DFT results

## beta-MnS (space group F4̄3m, no. 216)
vdW-DF2 results
remark: in its own antiferromagnetic order
net spin moment: 0.00 Bohr magnetons per atom

## CrP4 (space group C2/c)
BEEF-vdW results
remark: in its own antiferromagnetic order
net spin moment: 0.00 Bohr magnetons per atom

## La₅Ge₃ (space group P6₃/mcm, no. 193)
revPBE results
net spin moment: 0.00 Bohr magnetons per atom

## green phase CuSm₂BaO₅
r2SCAN+U results
remark: in its own antiferromagnetic order; 4f moments left out
net spin moment: 0.00 Bohr magnetons per atom

## B20 CrSi
r2SCANh results
net spin moment: 0.27 Bohr magnetons per atom

## La4Cu6MnS10 (space group P-1)
r2SCAN+D3 results
remark: D3 may have made this false; in its own antiferromagnetic order
net spin moment: 0.00 Bohr magnetons per atom

## hexagonal NbSi₂
DFT-PBE results
net spin moment: 0.00 Bohr magnetons per atom

## SnMn₃ (space group P6₃/mmc, no. 194)
DFT-PBEsol results
remark: in its own antiferromagnetic order
net spin moment: 0.00 Bohr magnetons per atom